Pb2 Pt1 in Fm3̄m / HSE06 / C44: 12.62 GPa / Poisson's ratio (Hill): 0.394 / polycrystalline P-wave velocity: 2.798 km/s / polycrystalline transverse sound velocity: 1.169 km/s / Debye temperature from elastic constants: 133.8 K
Ca1 Cl4 Cs1 Rb1 in I4mm / MS2 / CBM effective mass: 0.46 m_0
Hf2 P1 Si1 Te2 in P4̄m2 / SCAN (remark: doubtful: it includes the strain energy of another functional's geometry) / ΔHf: -0.84 eV/atom
As1 La4 P1 Sb2 in P2/m / PBEsol / lowest Γ-point phonon frequency excluding acoustic modes (imaginary reported as negative): 68.08 cm-1
Ag3 Ni1 Pd1 in P2/m, at 8 GPa / MACE-MPA-0 (machine-learned potential) / V/N: 15.1 Å³ per atom
ZnGaAlS2O2 in C2, +2% biaxial strain in the (001) plane, other dimensions held / HSE06 (remark: without LO-TO splitting) / highest-frequency Γ mode without LO–TO splitting: 688 cm-1
Co2 Mo1 Nb2 Ta1 in Cmmm / HSE06 / electronic density of states near the Fermi level (within about 0.2 eV): 0.682 states/eV per atom
ordered Rb₂Se₀.₅Te₀.₅ in R3̄m / AM05 / computed bandgap: 1.88 eV
ordered MgS₀.₅Se₀.₅ in I4̄2d, -3% isotropic strain within the (001) plane / r2SCAN / V/N: 23.8 Å³ per atom
Ta1 W1 in P2₁/m / HSE06 / V/N: 16.8 Å³ per atom
ordered Si₀.₂₅Ge₀.₇₅ in Imm2 / Tersoff (force field) / highest Γ-point phonon frequency of the simulation cell: 428.8 cm-1 / ΔE_mix vs. P63/mmc Si and P63/mmc Ge: 5.359 meV/atom
Ca1 Cd1 S4 Zn2 in Amm2, uniaxial strain ε = -0.75% along [100] / PBEsol / V/N: 22.9 Å³ per atom
Mg5S2Te3 in I-4m2, +5.4% shear strain between [110] and [001] / LDA / strain energy Es: 4.657 meV/atom / σ_shear: 0.987 GPa
Co1 W2 in I4/mcm / EAM (force field) / V/N: 14.5 Å³ per atom
Hg3 Se1 Te3 Zn1 in Pmm2, +1.6% isotropic strain within the (001) plane / PBEsol / strain energy Es: 2.099 meV/atom / average in-plane stress (tensile positive): 0.634 GPa
ZrAg5O3 in P31m / r2SCAN / a: 5.406 Å / lattice constant c: 5.455 Å / density: 8.161 g/cm^3 / mean nearest-neighbour distance: 2.240 Å
Cd1 Pb2 Se4 Sn1 in R3̄m / PET-OMat-S (machine-learned potential) / G_Hill: 18.49 GPa / VRH Young's modulus: 49.23 GPa / C11: 68.55 GPa / C12: 36.98 GPa / C13: 39.18 GPa / C33: 71.28 GPa
In3GaSb4 in I-42m / WC / V/N: 33.6 Å³ per atom
Cu2GaAlSe2S2 in P1 / r2SCAN / CBM effective mass: 0.17 m_0
Ag1 Hf3 in P4/mmm / HSE06 (remark: doubtful) / average electron speed at the Fermi level: 3.132 10⁵ m/s
SrCuSb in P-6m2 / PBEsol (remark: without LO-TO splitting) / highest-frequency Γ mode without LO–TO splitting: 200 cm-1
Ba1 Lu2 Se6 Sr1 in Cm / optB88-vdW / CBM effective mass: 1.26 m_0
La1 Sc1 Se2 in P4/mmm, lattice parameters set to YScSe₂ values / HSE06 / electronic density of states near the Fermi level (within about 0.2 eV): 0.493 states/eV per atom / average electron speed at the Fermi level: 7.414 10⁵ m/s
Pb1 S1 Se1 Sn1 in Pmm2, +1% isotropic strain within the (100) plane / AM05 / V/N: 26.8 Å³ per atom
Ta3 W5 in Pmm2 / PET-OMAD-S (machine-learned potential) / G_Hill: 104.0 GPa / VRH Young's modulus: 275.0 GPa / Poisson's ratio (Hill): 0.322 / polycrystalline P-wave velocity: 4.658 km/s / polycrystalline transverse sound velocity: 2.387 km/s / Debye temperature from elastic constants: 311.9 K
Mo1 Sn1 Ti6 in Pm3̄ / HSE06 (remark: without LO-TO splitting) / highest-frequency Γ mode without LO–TO splitting: 313 cm-1
Al1 Sn1 Te3 in P3̄1m / rVV10 (remark: without LO-TO splitting) / highest-frequency Γ mode without LO–TO splitting: 250 cm-1
Hf3Mo2Pd in P4/mmm / WC / electronic density of states near the Fermi level (within about 0.2 eV): 0.948 states/eV per atom
ordered Sc₀.₅Ga₀.₅N in Cm, uniaxial strain ε = +1% along [010] / PBEsol (remark: without LO-TO splitting) / highest-frequency Γ mode without LO–TO splitting: 693 cm-1
Au1 Pd1 in I4₁/amd, lattice parameters set to PtPd values / PBEsol (remark: doubtful) / average electron speed at the Fermi level: 3.565 10⁵ m/s
Cd1 Mg1 S2 Se2 Zn2 in C2, -1.5% isotropic strain within the (001) plane / MACE-MPA-0 (machine-learned potential) / lowest Γ-point phonon frequency excluding acoustic modes (imaginary reported as negative): 62.58 cm-1
Ag1 Cs1 Po1 in P4/nmm, +1% isotropic strain within the (001) plane / PBEsol / V/N: 36.7 Å³ per atom